Calculated properties

[PET-OMat-S (machine-learned potential)] Co3Pd2RuSi3 (Amm2), shear strain of +2.25% between the [001] and [100] directions: energy relative to the unstrained cell = 1.887 meV/atom, shear stress = 2.121 GPa
[PBE+D3(BJ)] Mo2S8WZr (Pmm2), [100] axis strained uniaxially by -2%: energy relative to the unstrained cell = 4.660 meV/atom, uniaxial stress, positive in tension = -4.087 GPa
[GGA-PBEsol] Ba2O6SnTi (Fm-3m), ε_biax = +1.2% in the (001) plane: energy relative to the unstrained cell = 3.475 meV/atom, mean in-plane stress, positive in tension = 3.700 GPa
[PET-OMAD-S (machine-learned potential)] V3Mn (Cmmm), +1.2% uniaxial strain along [001]: energy relative to the unstrained cell = 0.633 meV/atom, uniaxial stress, positive in tension = 1.417 GPa
[r2SCAN meta-GGA] AlAsGaSb (R3m), ε_biax = +3% in the (0001) plane (remark: doubtful: it includes the strain energy of another functional's geometry): energy relative to the unstrained cell = 18.00 meV/atom
[rigid-ion Morse (force field)] MgZnO2 (R3m), -1.6% biaxial strain in the (0001) plane: energy relative to the unstrained cell = 4.552 meV/atom, mean in-plane stress, positive in tension = -3.898 GPa
[PET-MAD-S 1.6 (machine-learned potential)] 2H-copper indium oxide (P63/mmc), ε_biax = +0.8% in the (11-20) plane: energy relative to the unstrained cell = 1.438 meV/atom, mean in-plane stress, positive in tension = 2.097 GPa
[MEAM (force field)] Fe2Mn (C2/m), [001] axis strained uniaxially by +2.4%: energy relative to the unstrained cell = 2.355 meV/atom, uniaxial stress, positive in tension = 2.409 GPa
[MACE-MPA-0 (machine-learned potential)] LaMnSi2 (Cmcm), ε_biax = +1% in the (010) plane: energy relative to the unstrained cell = 1.731 meV/atom, mean in-plane stress, positive in tension = 1.435 GPa
[r2SCAN+D3(BJ)] ordered Ga0.75Al0.25N (P-43m), under biaxial strain of +2% in the (001) plane, other dimensions fixed: energy relative to the unstrained cell = 11.71 meV/atom, mean in-plane stress, positive in tension = 8.608 GPa
[SevenNet-0 (machine-learned potential)] Ag3AsCa3PSb (P-6), ε_biax = +0.5% in the (0001) plane: energy relative to the unstrained cell = 0.244 meV/atom, mean in-plane stress, positive in tension = 0.347 GPa
[optB88-vdW] α-tin(II) oxide, under biaxial strain of +1.5% in the (001) plane, other dimensions fixed: energy relative to the unstrained cell = 4.132 meV/atom, mean in-plane stress, positive in tension = 2.162 GPa
[GFN1-xTB (tight binding)] ordered W0.5Mo0.5S2 (P-6m2), [0001] axis strained uniaxially by +1.2% (remark: doubtful: it relaxed to a cell whose proportions differ from the given one's by over 8%): energy relative to the unstrained cell = 0.607 meV/atom, uniaxial stress, positive in tension = 0.907 GPa
[MEAM (force field)] Al3Pd5 (Pbam), ε_biax = +1.5% in the (010) plane: energy relative to the unstrained cell = 5.482 meV/atom, mean in-plane stress, positive in tension = 4.265 GPa
[GGA-PBEsol] ordered Hf0.75Zr0.25O2 (I-42m), under uniaxial strain of +3% in the [001] direction, other dimensions fixed: energy relative to the unstrained cell = 8.853 meV/atom, uniaxial stress, positive in tension = 8.537 GPa
[PET-OMat-S (machine-learned potential)] Nb2AsP (Cm), -2% uniaxial strain along [001]: energy relative to the unstrained cell = 4.121 meV/atom, uniaxial stress, positive in tension = -3.882 GPa
[vdW-DF] LiNbCl6 (lithium hexachloroniobate) (R-3), [0001] axis strained uniaxially by -2.4%: energy relative to the unstrained cell = 1.559 meV/atom, uniaxial stress, positive in tension = -0.852 GPa
[PET-OMAD-S (machine-learned potential)] AgCdO4P (Cmcm), ε_biax = -1.5% in the (001) plane: energy relative to the unstrained cell = 2.642 meV/atom, mean in-plane stress, positive in tension = -2.250 GPa
[PET-MAD-S 1.6 (machine-learned potential)] ordered W0.5Mo0.5Si2 (C2/m), ε_biax = -4.5% in the (001) plane: energy relative to the unstrained cell = 89.40 meV/atom, mean in-plane stress, positive in tension = -26.31 GPa
[SevenNet-l3i5 (machine-learned potential)] GeSi3 (R3m), +0.75% biaxial strain in the (0001) plane: energy relative to the unstrained cell = 1.273 meV/atom, mean in-plane stress, positive in tension = 1.271 GPa
[non-SCC DFTB (tight binding)] beta-tridymite SiO2 (P63/mmc), +0.75% shear strain between [0001] and [1-100]: energy relative to the unstrained cell = 0.135 meV/atom, shear stress = 0.356 GPa
[PBE+D3(BJ)] sylvanite (AgAuTe4), ε_biax = -1.5% in the (100) plane (remark: doubtful): energy relative to the unstrained cell = 3.108 meV/atom
[r2SCAN meta-GGA] MgZnSiO4 (Imma), -1.2% uniaxial strain along [010]: energy relative to the unstrained cell = 1.213 meV/atom, uniaxial stress, positive in tension = -3.316 GPa
[PW91] alpha-lithium metagallate, [0001] axis strained uniaxially by -1%: energy relative to the unstrained cell = 0.585 meV/atom, uniaxial stress, positive in tension = -2.002 GPa
[r2SCAN+rVV10] Mo2SSe2Te5W2 (Cm), under biaxial strain of +2.4% in the (100) plane, other dimensions fixed (remark: doubtful): energy relative to the unstrained cell = 15.24 meV/atom
[GGA-PBEsol] CIn2S (R3m), ε_biax = +2% in the (0001) plane: energy relative to the unstrained cell = 8.512 meV/atom, mean in-plane stress, positive in tension = 3.282 GPa
[CHGNet 0.3.0 (machine-learned potential)] CdMnTe2 (Cm), ε_biax = +0.75% in the (001) plane: energy relative to the unstrained cell = 0.418 meV/atom, mean in-plane stress, positive in tension = 0.287 GPa
[PET-OMAD-S (machine-learned potential)] wurtzite ZnO (P63mc), +1% uniaxial strain along [0001]: energy relative to the unstrained cell = 0.473 meV/atom, uniaxial stress, positive in tension = 1.346 GPa
[MACE-MPA-0 (machine-learned potential)] GeMnO4 (Cmmm), shear strain of +1.5% between the [001] and [010] directions: energy relative to the unstrained cell = 0.935 meV/atom, shear stress = 2.073 GPa
[GGA-PBEsol] ordered In0.75Ga0.25P (Amm2), shear strain of +1.12% between the [100] and [010] directions: energy relative to the unstrained cell = 0.227 meV/atom, shear stress = 0.267 GPa
[GGA-PBEsol] Al2C3Nb5 (R-3m), under biaxial strain of +2.25% in the (0001) plane, other dimensions fixed (remark: doubtful): energy relative to the unstrained cell = 19.57 meV/atom
[GGA-PBEsol] wurtzite cadmium(II) telluride, [1-100] axis strained uniaxially by +1.5%: energy relative to the unstrained cell = 0.897 meV/atom, uniaxial stress, positive in tension = 0.611 GPa